First-principles data

Within PET-OMat-S (machine-learned potential), Zn3Mg2S3Te2 (#160) is found to have an elastic constant C44 of 13.93 GPa, a ν (Hill average) of 0.332, a longitudinal sound speed in the polycrystalline material of 4.369 km s⁻¹, an aggregate shear-wave velocity VS of 2.191 km s⁻¹ and a ΘD (elastic) of 249.9 K.
Within r2SCAN+rVV10, W2YB6 (#191) is found to have an average volume per atom of 9.6 Å³ per atom.
Mo3Ru4Nb2 (#164) was studied in PET-OMAD-S (machine-learned potential), where its E_f equals 0.07 eV atom⁻¹.
Within GW (G0W0@r2SCAN), Ag2SrSe2 (#164) is found to have a computed direct band gap of 1.527 eV.